At the r²SCAN level, Si substituting for C (Si(C)) in trigonal Hf6C [P-31m, no. 162] (1/4 substitution) shows an a of 5.625 angstrom, a c lattice constant of 5.296 angstrom, an average distance from the impurity site to the 6 nearest atoms of 2.494 angstrom and a relative variation of the volume per atom of 2.896 %.

According to r²SCAN, Pb substituting for Ga (Pb(Ga)) in tetragonal RhPtGa4 [P4/mmm, no. 123] (1/16 substitution) has a N(E) within ~0.4 eV of EF of 0.431 states/eV per atom.

At the GGA-PBEsol level, trigonal BaMgAu2Zn2 [P-3m1, no. 164] shows a bulk modulus of 63 GPa.

According to SG4, Bi substituting for Sc (Bi(Sc)) in NaCl-type scandium monosulphide (1/27 substitution) (remark: doubtful: it includes the strain energy of another functional's geometry) has an energy of substitution of 5.42 eV.

At the GGA-PBEsol level, a (101) film of CrAl4 (about 12 Å thick ({215} on the underlying tetragonal axes)) (remark: doubtful) shows a spin polarisation of the electronic states near the Fermi level of -9.06 %.

At the MACE-MPA-0 (machine-learned potential) level, orthorhombic Na2PtSe2 [Cmc21, no. 36] shows a bulk modulus of 32 GPa.

According to PET-MAD-S 1.6 (machine-learned potential), Cd2Hg2ZnSe5 [I-4m2] has an elastic stiffness c44 of 25.10 GPa and a Poisson's ratio from the Hill-averaged bulk and shear moduli of 0.342.

According to r²SCAN, a tetragonal Zr2NbPd(110) slab [P4/mmm, no. 123] (slab thickness = 9.5 Å) has a nearest-neighbor distance averaged over all atoms of 2.800 angstrom, a geometric slab thickness excluding atomic radii of 7.264 angstrom and a shortest nearest-neighbor distance of 2.769 angstrom.

At the HSE level, In substituting for Si (In(Si)) in hexagonal Hf5Si3 [P63/mcm, no. 193] (1/12 substitution) shows an energy of substitution of 1.94 eV.

According to r2SCAN+SOC, cubic MgYPdAu [F-43m, no. 216] (remark: doubtful: it includes the strain energy of another functional's geometry) has a ΔHf of -0.81 eV per atom.

According to r²SCAN, Ta8Nb3 [C2/m] has an a of 15.49 angstrom, a unit cell dimension b of 4.666 angstrom, a c lattice constant of 5.490 angstrom, a calculated density of 14.45 g/cc, a nearest-neighbor distance averaged over all atoms of 2.838 angstrom and a conventional unit cell angle β of 90.14 deg.

At the TM level, Ge substituting for C (Ge(C)) in hexagonal Ta4ZnC2P [P-6m2, no. 187] (1/8 substitution) (remark: doubtful: it includes the strain energy of another functional's geometry) shows an energy of substitution of 4.11 eV.

At the GGA-PBEsol level, tetragonal NbV5Ni2 [P-4m2, no. 115] shows a N(E) within ~0.4 eV of EF of 1.309 states/eV per atom, a VRH shear modulus G of 96.41 GPa, a Young's modulus (Voigt–Reuss–Hill average) of 251.1 GPa, a highest Γ-point phonon frequency of the simulation cell of 341.5 cm⁻¹, a ΔH_mix relative to V3Ni (Pm-3n) and Nb3Ni (Pm-3n) of 31.83 meV/atom and a Poisson's ratio from the Hill-averaged bulk and shear moduli of 0.302.

According to HSEsol, an orthorhombic NbW4Mo(010) slab [Amm2, no. 38] (slab thickness = 9.5 Å) (remark: doubtful: the cells may differ in a second way, such as a distortion that only some of them made, so their differences needn't come from the stated change) has a N(E) within ~0.2 eV of EF of 0.640 states/eV per atom.

According to HSE, Sc substituting for In (Sc(In)) in InP (indium(III) phosphide) (1/16 substitution) (remark: doubtful: it includes the strain energy of another functional's geometry) has an energy of substitution of -1.45 eV.

At the PBEsol+DMFT level, Cl substituting for N (Cl(N)) in tetragonal BaPdN [P42/mmc, no. 131] (1/8 substitution) shows a largest paramagnetic-state d-shell local moment at long times of 0.053 μB and a maximum instantaneous local moment of a d shell of 0.738 μB.